ZrCe3O8 (space group Pm-3m, cubic)
functional: SevenNet-l3i5 (machine-learned potential)
remark: doubtful: the cell and its end members may not have kept one structure
energy of mixing from CeO2 and ZrO2 in the Fm-3m structure: 15.56 meV/atom

CeZr3O8 (space group Pm-3m)
functional: MACE-MPA-0 (machine-learned potential)
remark: doubtful: the cell and its end members may not have kept one structure
energy of mixing from CeO2 and ZrO2 in the Fm-3m structure: 17.22 meV/atom